When a neutral Ge-on-C antisite defect (next to 1 Ge and 3 Si) in GeSiC₂ (R3m, no. 160) (28-atom cell, from the pure elements) is calculated with DFT (PBE), the formation energy is 3.09 eV.

When a neutral missing Ge atom in a sheet of GeS (32-atom cell, Ge-rich) is calculated with DFT (PBEsol) (remark: doubtful: it includes the strain energy of another functional's geometry), the formation energy is 1.70 eV.

When a neutral Si vacancy (next to 5 Pd and 4 Pt) in PtPdSi (Amm2) (36-atom cell, from the pure elements) is calculated with SevenNet-l3i5 (machine-learned potential), the formation energy is 1.93 eV.

We ran PET-OMat-S (machine-learned potential) on a neutral missing Ti atom in anti-rutile Ti₂N (24-atom cell, Ti-rich) and found that its formation energy is 3.58 eV.

We ran DFT (PBEsol) on a neutral As interstitial in Al₄AsP₃ (P4̄3m, no. 215) (32-atom cell, from the pure elements) and found that its formation energy is 3.51 eV.

When a neutral missing Ti atom in ZrTiSi₄ (Amm2, no. 38) (30-atom cell, from the pure elements) is calculated with r2SCAN meta-GGA, the formation energy is 3.03 eV.

We ran DFT (PBEsol) on a neutral missing Te atom in CuBiOTe (P4/nmm, no. 129) (32-atom cell, from the pure elements) and found that its formation energy is 2.27 eV.

When a neutral N interstitial in GaAlN₂ (P3m1, no. 156) (48-atom cell, from the pure elements) is calculated with DFT (PBEsol), the formation energy is 4.57 eV.

We ran SevenNet-l3i5 (machine-learned potential) on a neutral missing Br atom in PbSbO₂Br (I4mm, no. 107) (25-atom cell, from the pure elements) and found that its formation energy is 1.68 eV.

We ran DFT-LDA on a neutral missing Ti atom (site 4 of 4) in Ti₂SiGe (P2₁/m, no. 11) (32-atom cell, from the pure elements) (remark: doubtful: it includes the strain energy of another functional's geometry) and found that its formation energy is 2.77 eV.

When a neutral missing Ga atom in In₂GaAs₃ (P3m1, no. 156) (24-atom cell, from the pure elements) is calculated with PET-MAD-S 1.6 (machine-learned potential), the formation energy is 3.70 eV.

When a neutral missing As atom in Hf₃As₂S₃ (P6̄2m, no. 189) (24-atom cell, from the pure elements) is calculated with DFT (PBE), the formation energy is 1.56 eV.

When a neutral missing Si atom (site 5 of 5) in SiGe (Cm, no. 8) (30-atom cell, Si-rich) is calculated with DFT (PBEsol) (remark: doubtful), the formation energy is 2.50 eV.

We ran vdW-DF-C09 on a neutral missing Cd atom in Cd₄Te₃Se (P4̄3m, no. 215) (32-atom cell, from the pure elements) (remark: doubtful: it includes the strain energy of another functional's geometry) and found that its formation energy is 1.94 eV.

We ran r²SCAN+D3(BJ) on a neutral Se-on-Ga antisite defect (site 2 of 2) in γ-GaSe (R3m, no. 160) (under -1% of biaxial strain in the (0001) plane, 28-atom cell, Ga-rich) (remark: doubtful: it includes the strain energy of another functional's geometry) and found that its formation energy is 4.70 eV.

When a neutral missing Ta atom in Ti₂TaN₃ (P3̄m1, no. 164) (48-atom cell, from the pure elements) is calculated with SCAN (remark: doubtful: it includes the strain energy of another functional's geometry), the formation energy is -0.52 eV.

We ran DFT (PBEsol) on a neutral F interstitial defect in Si₃CGe₂ (P3m1, no. 156) (24-atom cell, from the pure elements) and found that its formation energy is -2.96 eV.

When a neutral H interstitial defect in Al (Fm3̄m, no. 225) (27-atom cell, from the pure elements) is calculated with LAK (remark: doubtful: it includes the strain energy of another functional's geometry), the formation energy is 0.92 eV.

We ran DFT (PBE) on a neutral Ga vacancy (site 2 of 3) in InGaN2 (Cm) (36-atom cell, from the pure elements) and found that its formation energy is 6.80 eV.

We ran DFT (PBEsol) on a neutral Sr-on-Ti antisite in cubic SrTiO3 (Pm-3m) (40-atom cell, from the pure elements) and found that its formation energy is 10.40 eV.

When a neutral Ga-on-Ge antisite defect (site 1 of 2) in GaGe₂SbTe₅ (P3m1, no. 156) (36-atom cell, from the pure elements) is calculated with vdW-DF-cx (remark: doubtful: it includes the strain energy of another functional's geometry), the formation energy is -0.21 eV.

When a neutral missing O atom (6-fold site) in RbNaH₂O₂ (Pm, no. 6) (36-atom cell, from the pure elements) is calculated with PBE+D4 (remark: doubtful: it includes the strain energy of another functional's geometry), the formation energy is 3.65 eV.

We ran DFT (PBE) on a neutral Ge vacancy (site 2 of 2) in Ti4Pt4Ge3Si (Amm2) (24-atom cell, from the pure elements) (remark: doubtful: it includes the strain energy of another functional's geometry) and found that its formation energy is 3.53 eV.

We ran SCAN on a neutral missing Si atom (site 5 of 7) in GeSi₇ (Pm, no. 6) (32-atom cell, Ge-rich) (remark: doubtful: it includes the strain energy of another functional's geometry) and found that its formation energy is 4.43 eV.

When a neutral missing S atom (next to 1 Nb and 2 W) in a sheet of NbWS₄ (36-atom cell, from the pure elements) is calculated with MACE-MPA-0 (machine-learned potential), the formation energy is 2.40 eV.

We ran TPSS on a neutral missing Te atom (next to 3 Sb) in GeSb₂Te₄ (R3m, no. 160) (28-atom cell, from the pure elements) (remark: doubtful: it includes the strain energy of another functional's geometry) and found that its formation energy is 1.34 eV.

We ran PBEsol+D3(BJ) on a neutral missing H atom in NaOH (Pbcm, no. 57) (24-atom cell, from the pure elements) (remark: doubtful: it includes the strain energy of another functional's geometry) and found that its formation energy is 3.05 eV.

We ran DFT-LDA on a neutral missing Sb atom in Sb₂Te₃ (R3̄m, no. 166) (35-atom cell, Sb-rich) (remark: doubtful: it includes the strain energy of another functional's geometry) and found that its formation energy is 1.83 eV.

When a neutral S-on-Se antisite defect (site 1 of 2) in Hg₆S₃Se₂Te (P3m1, no. 156) (36-atom cell, from the pure elements) is calculated with DFT (PBE), the formation energy is 0.17 eV.

When a neutral H interstitial in PbSiGe2 (P1) (32-atom cell, from the pure elements) is calculated with DFT (PBEsol) (remark: doubtful: it includes the strain energy of another functional's geometry), the formation energy is 1.00 eV.

We ran SCAN on a neutral missing Mo atom (next to 6 S) in MoSSe (P6̄m2, no. 187) (24-atom cell, from the pure elements) (remark: doubtful: it includes the strain energy of another functional's geometry) and found that its formation energy is 6.73 eV.

We ran PET-MAD-S 1.6 (machine-learned potential) on a neutral missing Ag atom (13-fold site) in Ag₂NiSn (P4/nmm, no. 129) (32-atom cell, from the pure elements) and found that its formation energy is 0.53 eV.